crystal; space group; system; method; remark; result; experiment
(100)-oriented ordered CdS0.4Se0.6 surface; I-4m2; 4.2 Å film; DFT-HSE06; -; calculated E_gap 2.8 eV; -
MnGaAl; Amm2; -; DFT-r2SCAN; -; net magnetization 0.7 Bohr magnetons per atom; -
Sc2Rh5B2Si; P4/mbm; substitutional Sb impurity at the Si site, 1 in 4; DFT-PBEsol; -; ΔE_sub 1.2 eV; -
ordered Ga0.25Al0.75As0.75Sb0.25; Amm2; substitutional Sn impurity at the Al site (next to 2 As and 2 Sb), 1 in 12; r²SCAN+SOC; -; ΔE_sub 1.7 eV; -
Co2PtTe4; Fd-3m; neutral antisite Pt on the Co sublattice, 28-atom cell, from the pure elements; DFT-HSE06; doubtful: it includes the strain energy of another functional's geometry; ΔEf -1.1 eV; -
Ca3MgIn4; P4/mmm; -; DFT (LDA); -; calculated E_gap 0.0 eV; -
(001)-oriented Fe2Ni5 surface; C2/c; 12.7 Å film; HSE12s; doubtful: it includes the strain energy of another functional's geometry; specific surface energy 1.5 J/m²; -
ordered Sr0.25Ca0.75Ag2; C2; -; DFT-r2SCAN; -; V/N 24 A^3/atom; -
2H-copper(I) aluminate; P63/mmc; substitutional Fe impurity at the Al site, 1 in 8; DFT-r2SCAN; -; "length of lattice vector a 2.870 Å; c-axis lattice parameter 11.30 Å; mean dopant-site bond length (CN = 6) 1.996 Å; atomic volume change ΔΩ/Ω0 1.853 %"; -
La3YSb4; Cmmm; -; DFT (LDA); -; mean density of states in a window of roughly ±0.4 eV centred on EF 0.185 states/eV per atom; -
FeCo5Au2N2; I4/mmm; -; DFT-PBEsol; -; V/N 11 A^3/atom; -
ZnS; P3m1; -; DD-RSH-CAM; -; "calculated maximum gap around the Fermi energy 4.025 eV; calculated energy separation between the highest filled and lowest empty states 4.025 eV"; ZnS (sphalerite, F-43m): band gap = 3.6 eV
(110)-oriented MnNi2Ga3 surface; P4/mmm; 7.7 Å film; DFT-r2SCAN; -; specific surface energy 1.2 J/m²; -
Ti3RuZn2; -; (101)-cut slab, about 9 Å thick ({310} on the underlying cubic axes), with Nb for the outermost Ti; WC; -; calculated E_gap 0.0 eV; -
FeRu5Sn6; C2/m; -; DFT-PBEsol; -; "mean density of states in a window of roughly ±0.4 eV centred on EF 0.877 states/eV per atom; spin polarisation near the Fermi level -18.92 %; ω_max(Γ) of the simulation cell 257.9 cm-1; largest atomic spin magnetic moment 2.595 μ_B; mixing energy relative to FeSn and RuSn in the P6/mmm structure -43.26 meV/atom"; -
H2MnP2O7; C2/c; substitutional Ge impurity at the P site, 1 in 8; DFT-r2SCAN; -; "length of lattice vector a 7.089 Å; lattice constant b 7.811 Å; c-axis lattice parameter 9.459 Å; mean dopant-site bond length (CN = 4) 1.746 Å; atomic volume change ΔΩ/Ω0 -0.581 %"; -
Hf4Cr2CN5; P-3m1; neutral C interstitial, 48-atom cell, from the pure elements; PET-OMat-S (machine-learned potential); -; ΔEf 2.4 eV; -
(100)-oriented LaRu2GeP surface; I4mm; 4.1 Å film; DFT-HSE06; doubtful: it includes the strain energy of another functional's geometry; specific surface energy 1.9 J/m²; -
Sr2Rh4BiSb3; C222; substitutional Sn impurity at the Sb site (5-fold site), 1 in 9; DFT-HSE06; -; ΔE_sub 0.3 eV; -
CrTi2ZrN4; P4/mmm; -; PBEsol+DMFT; -; "maximum dynamically screened moment of a d shell in the paramagnetic state 2.712 μ_B; largest instantaneous d-shell magnetic moment 3.066 μ_B"; -
CoAl6Si2; P31m; neutral vacant Si site, 27-atom cell; DFT-r2SCAN; -; "average displacement of first-nearest-neighbor atoms away from the defect site -0.043 Å; maximum host-atom displacement 0.152 Å"; -
K2SiAsP; Ima2; -; DFT-r2SCAN; -; calculated E_gap 1.4 eV; -
Li3Tl; Fm-3m; substitutional Ge impurity at the Tl site, 1 in 8; DFT-HSE06; -; ΔE_sub -0.3 eV; -
(100)-oriented Pt2AgZn2 surface; P4/mbm; 11.0 Å film; r²SCAN+SOC; -; mean density of states in a window of roughly ±0.2 eV centred on EF 0.255 states/eV per atom; -
(101)-oriented Tl2SeBr6 surface; I4/m; 5.9 Å film; DFT (LDA); -; E_vac − E_CBM 5.0 eV; -
MgBeZnTe3; P3m1; -; DFT-PBEsol; without LO-TO splitting; highest phonon wavenumber at q = 0 (without LO–TO splitting) 459 cm-1; -
Ca2Ir2Ga; Immm; -; PET-OMAD-S (machine-learned potential); -; K0 98 GPa; -
(100)-oriented RuRh3 surface; I4/mmm; 5.7 Å film; DFT-HSE06; -; calculated E_gap 0.0 eV; -
Hf2WTiO8; C2; neutral vacant O site (next to 2 Hf and 1 Ti), 36-atom cell; DFT-PBEsol; -; "mean density of states in a window of roughly ±0.4 eV centred on EF 0.465 states/eV per atom; spin polarisation near the Fermi level 49.95 %; net magnetic moment of the simulation cell (spin only) 4.416 μ_B; largest atomic spin magnetic moment 0.615 μ_B"; -
rubidium hydrogen sulfide; Cmcm; neutral native S interstitial, 24-atom cell; DFT-HSE06; -; "calculated maximum gap around the Fermi energy 3.839 eV; calculated energy separation between the highest filled and lowest empty states 3.839 eV"; -
CaMgMo2O8; P422; -; SCAN+rVV10; -; CBM effective mass 2.03 m0; -
Sr4PtAg; P4/mmm; substitutional Hg impurity at the Ag site, 1 in 4; DFT (LDA); doubtful: it includes the strain energy of another functional's geometry; ΔE_sub -0.7 eV; -